## orthorhombic Ba2Bi2O7 (space group No. 74), Rb on the Ba site (site 2 of 2), 1 in every 8 substituted
GAM results
calculated largest energy gap near the Fermi level: 0.316 eV
calculated energy of the lowest unoccupied state relative to the highest occupied state: 0.000 eV